DFT results

| compound | space group | system | functional | remark | result |
|---|---|---|---|---|---|
| α-quartz O2Si | P3_221 | N_O-Ga_Si complex, most favourable atomic arrangement for each defect charge | DD-r2SCAN | not checked against measurements | acceptor level (0/-1) above E_v 4.78 eV; pressure coefficient of the (0/-1) transition level relative to the valence band maximum -12 meV/GPa; linear pressure coefficient of E_CBM − ε(0/-1) 141 meV/GPa |
| zircon-type O4SiZr | - | Ta_i defect | HSE06 | a lower state may be missing; spin-orbit coupling matters here, and is left out; less sure for a partly filled d or f shell; a charge may not be stable; the host's gap may be too narrow; this method missed its lab check | transition level (+4/+3) above E_v 2.92 eV; transition level (+4/+3) below E_c 3.54 eV |
| hexagonal La2O3 | P-3m1 | Ir_La defect | r2SCAN with HSE06 band edges | spin-orbit coupling matters here, and is left out; less sure for a partly filled d or f shell; r2SCAN misplaces the host's 4f levels; an unsure finite-size correction; the host's gap may be too narrow | transition level (-2/-4) above E_v 4.05 eV; transition level (-2/-4) below E_c 1.23 eV |
| diamond cubic Si | Fd-3m | As on Si's site next to Pt on Si's site, in its lowest form at each charge | HSE06 | - | donor level (+1/0) above E_v 0.61 eV; pressure coefficient of the (+1/0) transition level relative to the valence band maximum 2 meV/GPa; linear pressure coefficient of E_CBM − ε(+1/0) -20 meV/GPa |
| Si2ON2 | Cmc21 | P on N's site | r2SCAN with HSE06 band edges | the host's gap may be too narrow | donor level (+1/0) above E_v 0.93 eV; donor level (+1/0) below E_c 5.69 eV |
| baddeleyite-type HfO2 | - | W_Hf-Si_Hf complex, M_tot = 1 μ_B at q = -1, M_tot = 2 μ_B at q = -2, metastable state at q = -2 | r²SCAN | may be a broken-symmetry spin state; this method missed its lab check | double acceptor level (-1/-2) above E_v 4.35 eV; double acceptor level (-1/-2) below E_c 0.23 eV |